First-principles data

According to PET-OMat-S (machine-learned potential), NbW3Se2S2Te4 [Pm] (remark: doubtful: it includes the strain energy of another functional's geometry) has an excess enthalpy over a mechanical mixture of Pm NbW3Se4Te4 and Pm NbW3S4Te4 of -0.951 meV atom⁻¹.